We ran r2SCAN on a Ga atom (bonded to 4 O; 2.86 Å from the defect) at an O vacancy (charge 0; the missing O was bonded to 1 In and 2 Ga; nearest metals Ga at 1.4 Å, In at 1.7 Å, Ga at 2.9 Å, Zn at 3.3 Å and Ga at 3.4 Å) in amorphous oxide with a metal composition of In:Ga:Zn = 1:2:1 (remark: such values missed their lab check; a learned potential made the glass) and found that its ⁷¹Ga NMR quadrupolar coupling parameter C_Q is 24.3 MHz and its electric-field-gradient (EFG) asymmetry η is 0.08.

We ran RPBE//rev-vdW-DF2 on the elementary step CH₃OH* + * → CH₃* + OH* on Ru(101̄5) (remark: not checked against measurements) and found that its ΔE of reaction with adsorbates at infinite separation is -1.27 eV.

We ran RPBE on r²SCAN geometries on Ir on Ti's site in amorphous TiB2 (mean over sites) (remark: not checked against measurements; a learned potential made the glass) and found that its substitution energy relative to bulk Ir and bulk Ti is 1.25 eV.

We ran rev-vdW-DF2//r²SCAN+rVV10 on tetrakis(dimethylamido)hafnium adsorbed on a full inhibitor layer of bis(dimethylamino)dimethylsilane (bound by SiMe2(NMe2)2 → SiC6H17N2* + ½ H2; 2.0 per nm²), less one molecule per cell, on clean Mo(110) surface (1.54 nm² supercell) (remark: not checked against measurements; the inhibitors move aside, over an unknown barrier) and found that its energy change on adsorption of the intact molecule (negative if bound) is -1.05 eV.

When surface-bound SiH₂I₂ on silicon-terminated tetragonal WSi₂(112) is calculated with detailed balance with unit sticking on r²SCAN+rVV10//rev-vdW-DF2 (remark: the same calculation in rev-vdW-DF2 missed its lab check on binding energies), the log10 of the thermal desorption rate constant k_des in s⁻¹ at 200 °C is 10.4, the log10 of the thermal desorption rate constant k_des in s⁻¹ at 300 °C is 11.4 and the log10 of the thermal desorption rate constant k_des in s⁻¹ at 400 °C is 12.1.

When In on Zr's site in ZrSiO4 in I41/amd (with the pure elements as reservoirs) is calculated with r²SCAN with HSE06 band edges (remark: not checked against measurements), the energy of defect formation with the Fermi level at the gap centre is 6.37 eV and the thermodynamically stable charge state at E_F = E_VBM + E_g/2 is -1 e.

We ran r²SCAN+rVV10//rev-vdW-DF2 on AlFI2 adsorbed on Al/Ni-terminated NiAl(110) (remark: the same calculation in rev-vdW-DF2 missed its lab check on binding energies; a bond is so stretched that an adsorbate may be little more than its pieces; some starts fell apart, so it may be short-lived) and found that its free energy of adsorption with harmonic vibrational contributions at 200 °C and 10 Pa is -1.16 eV, its free energy of adsorption with harmonic vibrational contributions at 300 °C and 10 Pa is -0.89 eV and its free energy of adsorption with harmonic vibrational contributions at 400 °C and 10 Pa is -0.62 eV.

We ran B2GP-PLYP-D3(BJ)//ωB97X-D3(BJ) on the process MoO(OH)(g) + e⁻ → Mo(OH)(g) + O⁺(g) + 2e⁻ (remark: not checked against measurements) and found that its thermochemical threshold E_th(0 K) is 20.49 eV.

We ran B2GP-PLYP-D3(BJ)//ωB97X-D3(BJ) on the gas-phase dissociative electron attachment e⁻ + MnMe(CO)2 → Mn(CO)2⁻ + CH3 (remark: not checked against measurements; spin-contaminated; a ground state's spin is unsure) and found that its thermochemical threshold E_th(0 K) is 1.50 eV.

When a Ga atom (bonded to 4 O; 3.17 Å from the defect) at interstitial H (charge -1; as H on metal; nearest metals In at 1.8 Å, Ga at 2.3 Å, Ga at 2.9 Å, In at 3.0 Å and Ga at 3.2 Å) in amorphous In-Ga oxide (In:Ga = 1:1) is calculated with r2SCAN (remark: not checked against measurements; a learned potential made the glass; usually not the lowest form at this charge; without the cell's charged background, about 0.2 eV higher per unit of positive charge; with the core hole its sign may differ), the Ga 1s binding energy shift without final-state effects, relative to the Ga average in the defect-free film is -0.35 eV and the defect-induced initial-state shift in the Ga 1s binding energy of the same atom is -0.11 eV.

When O substituting for one Si atom in the top layer of the Co/Si-terminated CoSi(100) surface (relaxed O position: off-site) is calculated with RPBE on rescaled rev-vdW-DF2 geometries (remark: the same calculation in rev-vdW-DF2 missed its lab check on pure metals), the segregation energy relative to the equivalent site 4.4 Å below the surface (negative if this site is favored) is -1.93 eV.

When O in place of one Al atom 4.3 Å below the Al/Rh-terminated RhAl(110) surface (O relaxes off the site) is calculated with BEEF-vdW on rescaled rev-vdW-DF2 geometries (remark: the same calculation in rev-vdW-DF2 missed its lab check on pure metals), the substitutional formation energy E_f (μ_O from gaseous H₂O minus H₂, μ_Al from bulk solid Al) is 5.23 eV.

We ran r²SCAN+rVV10 on trimethylaluminum (TMA) adsorbed on clean GaN(101̄0) (undissociated, 1.01 molecules/nm²) (remark: partly dissociated, with a bond stretched by over 18%; at best metastable, as a reacted form is lower in r2SCAN+rVV10) and found that its net atoms-in-molecules (Bader) charge on the adsorbate is 0.30 e and its vacuum level shift upon adsorption is -0.22 eV.

When (cyclopentadienyl)tris(dimethylamido)hafnium adsorbed on a full inhibitor layer of butyl(dimethylamino)dimethylsilane (bound by SiMe2(nBu)(NMe2) → SiC8H20N* + ½ H2; 1.3 per nm²), less one molecule per cell, on clean Cu(111) surface (1.48 nm² supercell) is calculated with transition-state theory on optB88-vdW//r²SCAN+rVV10 (remark: not checked against measurements; with estimated vibrations), the E_a(molecular desorption, 250 °C) in the Arrhenius rate law is 1.29 eV, the decadic logarithm of the molecular desorption rate constant in s⁻¹ at 150 °C is 3.7, the decadic logarithm of the molecular desorption rate constant in s⁻¹ at 250 °C is 6.6 and the decadic logarithm of the molecular desorption rate constant in s⁻¹ at 350 °C is 8.6.

When MoF6 adsorbed on a full inhibitor layer of acetic acid (bound by AcOH + NH2* → C2H3O2* + NH3; 4.3 per nm²) on a-Si₃N₄ with an areal density of 4.3 per nm² for NH₂ and 4.3 per nm² for NH (1.16 nm² supercell, gas pressure 10 Pa) is calculated with transition-state theory on optB88-vdW//r²SCAN+rVV10 (remark: not checked against measurements; one patch of a glass that a learned potential made; the slab has a lower form; with estimated vibrations), the log₁₀ of the equilibrium fractional surface coverage of the undissociated molecule at 400 °C, reactions excluded is -7.0.

When gaseous [InFCl2]2 is calculated with PBE0-D3(BJ), the coordination bond length In-F, central atom to ligand is 2.104 Å, the coordination bond length In-Cl, central atom to ligand is 2.283 Å, the q(In) of the central atom, IAO is 1.23 e, the QTAIM charge on the central In is 1.82 e and the interatomic distance between the two central atoms is 3.322 Å.

When Hf(NO3)4 adsorbed on TiN(111), with a full layer of O in the places of the next N, and H on one O in three (0.93 nm² cell) is calculated with transition-state theory on rev-vdW-DF2//r²SCAN+rVV10 (remark: not checked against measurements; includes a rearrangement of the surface), the E_a(molecular desorption, 250 °C) in the Arrhenius rate law is 1.46 eV, the decadic logarithm of the molecular desorption rate constant in s⁻¹ at 150 °C is 2.8, the decadic logarithm of the molecular desorption rate constant in s⁻¹ at 250 °C is 6.2, the decadic logarithm of the molecular desorption rate constant in s⁻¹ at 350 °C is 8.4 and the decadic logarithm of the molecular desorption rate constant in s⁻¹ at 450 °C is 10.0.

We ran r²SCAN with semicore states on an O atom (bonded to 1 Ga and 3 Zn at 1.87 to 2.11 Å) in amorphous oxide with a metal composition of In:Ga:Zn = 1:3:6 (defect-free quenched configuration #4) (remark: such values missed their lab check; a learned potential made the glass) and found that its electric quadrupole coupling constant C_Q of the O-17 nucleus is -3.26 MHz.

We ran ωB97M-V//ωB97X-D3(BJ) on the gas-phase ligand exchange InF3 + Si2H6 → InHF2 + SiH3SiH2F (remark: not checked against measurements) and found that its enthalpy barrier at 298 K with respect to the free reactants on the singlet potential energy surface is -12.6 kJ/mol.

We ran PBEsol on r²SCAN geometries on a single Ru interstitial in silicon-rich amorphous SiN:H with 13% H content (energetically preferred site of each cell, arithmetic mean over cells) (remark: not checked against measurements; the glass is a bond-switching model; a charge between them is left out, as it didn't stay on the guest; inside a band) and found that its trap level E_t − E_v (4+/2+) is -0.70 eV.

When Hf₀.₅Zr₀.₅O₂ in the polar orthorhombic Pca2_1 structure with Ga replacing 3.12% and Sc replacing 3.12% of the cations, charge-balanced by vacancies on 1.56% of the O sites (zero external stress, single Hf₁₅Zr₁₅GaScO₆₃ SQS cell, concerted ferroelectric switching by O migration across the cation layers via Pbcm) is calculated with r²SCAN+rVV10, the transition-state cell volume normalized per cation site is 32.62 Å^3 and the theoretical band gap (at the transition state) is 3.82 eV.

When an O atom (bonded to 3 Ga; 2.59 Å from the defect) at an O vacancy holding two H (charge 0; as two H on metals; the missing O was bonded to 4 Ga; nearest metals Ga at 1.8 Å, Ga at 2.1 Å, Ga at 2.2 Å, Ga at 2.3 Å and Ga at 3.2 Å) in amorphous Ga₂O₃ is calculated with r2SCAN (remark: not checked against measurements; a learned potential made the glass; with the core hole its sign may differ), the O 1s binding energy shift without final-state effects, relative to the O average in the defect-free film is -0.04 eV and the defect-induced initial-state shift in the O 1s binding energy of the same atom is 0.03 eV.

When the tin-nitrogen pair (Sn_Hf–N_O) in baddeleyite-type HfO₂ (net charge -1, at the O lattice position having 4 Hf atoms 2.14 to 2.25 Å away) is calculated with r2SCAN, the net atomic charge from Bader analysis for one O atom 3.1 Å from the center of the defect is -1.29 e, the net atomic charge from Bader analysis for one O atom 3.2 Å from the center of the defect is -1.29 e, the net atomic charge from Bader analysis for one O atom 3.3 Å from the center of the defect is -1.30 e, the net atomic charge from Bader analysis for one O atom 3.4 Å from the center of the defect is -1.29 e, the net atomic charge from Bader analysis for one O atom 3.5 Å from the center of the defect is -1.35 e and the net atomic charge from Bader analysis for one Hf atom 3.6 Å from the center of the defect is 2.64 e.

We ran r²SCAN on HSE06 geometries on the oxygen-vacancy pair (Oᵢ–v_Si) in 4H-SiC (4H polytype, charge +1, spin 1/2, on the hexagonal site of Si, about Cs symmetry, nucleus: Si with 4 C at 1.88 to 1.89 Å, 4.59 Å from the atom with the most spin) (remark: a lower, rearranged state exists) and found that its spin density integrated over the atom's Voronoi cell is 0.007 electrons.